formula & space group & system & method & remark & IP [eV] \\
\hline
Mg$_{2}$CdSe$_{3}$(110) & Cmc2$_{1}$, No. 36 & - & r2SCAN meta-GGA & - & 6.49 \\
TlNbO$_{4}$(010) & C2/c, No. 15 & - & r2SCAN meta-GGA & - & 7.87 \\
Co(SCN)$_{2}$(001) & C2/m, No. 12 & - & r2SCAN meta-GGA & - & 5.90 \\
CaFe2O4-type BaGd$_{2}$O$_{4}$(001) & - & - & r2SCAN meta-GGA & - & 4.62 \\
Sr$_{3}$W$_{2}$O$_{9}$(113) & C2/c, No. 15 & - & r2SCAN meta-GGA & - & 6.90 \\
Y$_{2}$ZrO$_{5}$(001) & Pnma, No. 62 & - & r2SCAN meta-GGA & - & 6.60 \\
KCuThS$_{3}$(010) & Cmcm, No. 63 & - & r2SCAN meta-GGA & - & 3.20 \\
RbHoBr$_{4}$(110) & C2/c, No. 15 & - & r2SCAN+rVV10 & 4f levels left out & 6.62 \\
Ba$_{2}$P$_{2}$Se$_{6}$(100) & P2$_{1}$/c, No. 14 & - & r2SCAN meta-GGA & - & 5.49 \\
SrAg2GeS4 & I-42m & (100) surface & r2SCAN meta-GGA & - & 5.38 \\
Rb$_{2}$SiAs$_{2}$(010) & Ibam, No. 72 & - & r2SCAN meta-GGA & - & 2.30 \\
NaLa$_{2}$TaO$_{6}$(011) & P2$_{1}$/c, No. 14 & - & r2SCAN meta-GGA & - & 4.43 \\